{"compound": "SrVO3(001)/Pca2_1-ZrO2(001)/SrVO3(001) heterostructure in short circuit with VO2 electrode termination at both interfaces", "system": "8-cation-plane film, cubic perovskite SrVO3 lattice-matched to the film, atomically abrupt single-domain model, cubic fluorite (Fm-3m) reference for P", "method": "LDA on r2SCAN+rVV10 geometries", "remark": "the same calculation in r2SCAN+rVV10 missed its lab check; the electrode is strained by up to 6.3%; an electrode reconstructed; sensitive to spin; includes any change in the interface's bonding", "electron barrier with polarization pointing away from the electrode minus that with it pointing toward the electrode [eV]": -1.37}
{"compound": "fluorinated ZnO(10-10) surface of wurtzite, 11.9 F per nm²", "system": "surface Zn atom (bonded to O and 2 F, and to O of the adsorbate; 0.9 Å below the adsorbate-free surface's top heavy atom; one of 2 alike) beside reacted acetylacetone (enol) (split into C5H7O2 (on Zn) and H (on O)), adsorbed at an areal density of 0.75/nm²", "method": "r2SCAN ΔSCF on r2SCAN+rVV10 geometries", "remark": "its lab check passed, but had no case like this; the surface is metastable, as it has a lower form; other products may be lower", "Zn 2p3/2 binding energy shift relative to the substrate peak [eV]": -0.02, "initial-state term of ΔEB(Zn 2p3/2) relative to the substrate line [eV]": -0.67, "ΔBE_final(Zn 2p3/2) vs. substrate peak [eV]": 0.65}
{"compound": "amorphous In-Ga oxide (In:Ga = 3:1)", "system": "O atom (bonded to 3 In and 1 Ga; 3.48 Å from the defect) at interstitial H (charge -1; as H on metal; nearest metals In at 1.8 Å, In at 1.9 Å, In at 2.9 Å, In at 3.2 Å and In at 3.3 Å)", "method": "HSE06 on r2SCAN geometries", "remark": "such values missed their lab check; a learned potential made the glass; usually not the lowest form at this charge", "oxygen-17 quadrupolar coupling C_Q [MHz]": 1.57}
{"compound": "cubic yttrium oxide", "system": "defect pair of substitutional Si on the Y site and H in an interstitial position, charge +1, spin 1/2, on the Y site with 6 O at a mean 2.28 Å, about C1 symmetry, nucleus: Si with 3 O at 1.66 to 1.67 Å, part of the defect and with the most spin", "method": "PBEsol on HSE06 geometries", "remark": "this charge is never the stable one", "spin density integrated over the atom's Voronoi cell [electrons]": 0.347}
{"compound": "Si2N2O", "space_group": "Cmc21", "system": "F on O's site next to N on O's site, in its lowest form at each charge", "method": "hybrid DFT (HSE06)", "remark": "the supercell may bias an open shell's anisotropy; not checked against measurements", "lowest eigenvalue of the elastic dipole tensor in charge state +1, with the Fermi level at the VBM (positive for lattice expansion) [eV]": -0.4, "elastic dipole P_mid (intermediate eigenvalue, positive for outward expansion of the crystal), charge +1, EF = VBM [eV]": 1.0, "P_max(q = +1, EF = E_VBM), largest eigenvalue of the elastic dipole tensor (positive = expansion) [eV]": 4.5}
{"compound": "interstitial H near the interface of pseudomorphic Al0.5Ga0.5N on GaN(0001)", "system": "5.3 Å into the GaN from interface 1, the Ga face, (0001), of GaN against Al0.5Ga0.5N, bonded to 1 N at charge +1, bonded to 3 Ga at charge -1", "method": "hybrid DFT (HSE06)", "remark": "one site in one model; a metastable level; this method missed its lab check", "trap energy ET − EV for the 0/-1 transition, with respect to the GaN valence band [eV]": 2.03, "trap depth below the GaN conduction band edge, 0/-1 transition [eV]": 1.18, "trap depth below the Al0.5Ga0.5N conduction band edge, 0/-1 transition [eV]": 1.66}
{"compound": "dissociation of adsorbed MoO2F2 into adsorbed MoO2F and F on C2H5-precovered Mo(110) (3.6 C2H5 per nm²)", "system": "lateral cell area: 1.12 nm²", "method": "harmonic transition-state theory on rev-vdW-DF2", "remark": "this method missed its lab check on clean surfaces' barriers; may be too fast, as any rise to the separated fragments isn't counted", "log10 of the forward rate constant in s⁻¹ at 200 °C": 7.7, "log10 of the forward rate constant in s⁻¹ at 300 °C": 8.6, "log10 of the forward rate constant in s⁻¹ at 400 °C": 9.3, "log10(sr) at 300 °C, with sr the reactive sticking coefficient without blocking by the layer": 0.0}
{"compound": "SiO2 on Si(001) (model 3)", "system": "added N atom (bonded to 2 H at 1.00 to 1.01 Å and 1 Si at 1.71 Å; 0.2 Å into the amorphous SiO2 from the interface) at a Si dangling bond (backed by three Si, a centre of the Pb family) with added NH2 (charge 0; 0.1 Å into the amorphous SiO2 from the interface) in a stack", "method": "HSE06 ΔSCF", "remark": "atoms' shifts narrowly missed their lab check; one small model of the interface", "N 1s BE (vs. Si VBM, calibrated to one measured peak) [eV]": 397.27}
{"compound": "added Ru atom in a-TeO2", "system": "charge state q = +4, electron chemical potential at midgap, average over the cells' most stable sites", "method": "r2SCAN+rVV10 on r2SCAN geometries", "remark": "not checked against measurements; a learned potential made the glass", "dissolution energy relative to bulk Ru [eV]": 1.97, "solution energy relative to an isolated Ru atom [eV]": -4.70}
{"compound": "gas-phase protolysis Sc(Me-amd)3 + H2O2 → Sc(Me-amd)2(OOH) + HMe-amd", "system": "HMe-amd: N,N'-dimethylacetamidine, Me-amd: N,N'-dimethylacetamidinate", "method": "transition-state theory with Eckart tunneling on ωB97M-V//ωB97X-D3(BJ)", "remark": "this method missed its lab check on rates; overstated, as the saddle lies below the reactants", "decadic logarithm of the reaction rate constant in cm³ per molecule per second at 100 °C in the high-pressure limit": -9.5, "decadic logarithm of the reaction rate constant in cm³ per molecule per second at 200 °C in the high-pressure limit": -10.2, "decadic logarithm of the reaction rate constant in cm³ per molecule per second at 300 °C in the high-pressure limit": -11.1, "decadic logarithm of the reaction rate constant in cm³ per molecule per second at 400 °C in the high-pressure limit": -11.7}
{"compound": "ZrSiO4", "space_group": "I41/amd", "system": "F on O's site next to P on Si's site, charge +1, spin 1/2, about Cs symmetry, nucleus: Zr with 7 O at 2.11 to 2.27 Å and 1 F at 2.23 Å, 3.53 Å from the atom with the most spin", "method": "DD-PBE0 on HSE06 geometries", "remark": "this charge is never the stable one; the isotropic part is numerically unsure by about 3 MHz; the isotropic part lacks core polarization", "isotropic ⁹¹Zr HFCC [MHz]": -9.82}
{"compound": "gaseous RhI4", "system": "name: rhodium tetraiodide", "method": "G0W0@ωB97X-D3(BJ)//ωB97X-D3(BJ)", "remark": "not checked against measurements", "electron binding energy of occupied level 1, numbered downward from the highest with degenerate levels taken together [eV]": 8.8, "electron binding energy of occupied level 2, numbered downward from the highest with degenerate levels taken together [eV]": 9.0, "electron binding energy of occupied level 3, numbered downward from the highest with degenerate levels taken together [eV]": 9.1, "electron binding energy of occupied level 4, numbered downward from the highest with degenerate levels taken together [eV]": 9.2, "electron binding energy of occupied level 5, numbered downward from the highest with degenerate levels taken together [eV]": 9.3, "electron binding energy of occupied level 6, numbered downward from the highest with degenerate levels taken together [eV]": 9.3}